Task: estimate the r²SCAN result for AgGaTeSe [Pmm2].
Answer: mass density 5.75 g cm⁻³, signed distance to the hull of all other phases (positive above) 54 meV/atom, E_coh per atom 3.01 eV per atom and total DOS at the Fermi energy 0.02 per eV per atom

Task: estimate the r²SCAN result for YRhC2 [Amm2].
Answer: mass density 6.72 g cm⁻³, signed distance to the hull of all other phases (positive above) 12 meV/atom, E_coh per atom 6.63 eV per atom and total DOS at the Fermi energy 0.18 per eV per atom